Calculated properties

With r2SCAN, we obtain for K9NTe3 (Pm-3m) a shear modulus (Hill average) of 8.50 GPa, a Young's modulus (Hill average) of 21.80 GPa, an elastic constant C11 of 27.71 GPa, an elastic constant C12 of 11.14 GPa and an elastic constant C44 of 8.65 GPa.
Calculations on PtPdNi5 (Imm2) with PET-OMat-S (machine-learned potential) yield a shear modulus (Hill average) of 73.01 GPa, a Young's modulus (Hill average) of 195.1 GPa, a Poisson's ratio (Hill average) of 0.336, a longitudinal speed of sound in a polycrystal of 5.066 km/s, a transverse speed of sound in a polycrystal of 2.519 km/s and an elastic Debye temperature of 364.9 K.